(101) surface of α-cristobalite SiO2 with 4.9 Q³ silanols per nm², reaction O-H* + B(NMe2)3 → O-B(NMe2)2* + HNMe2 (first ligand exchange), 1.63 nm² cell by r2SCAN+rVV10 (remark: this method missed its lab check on barriers; a lower path may exist) => activation energy Ea measured from the adsorbed state 0.50 eV, transition state energy ETS referenced to the non-interacting reactants -0.33 eV, backward activation energy from the adsorbed product complex 0.40 eV, maximum rise in energy from any state to a later one on the full reaction and desorption profile 0.50 eV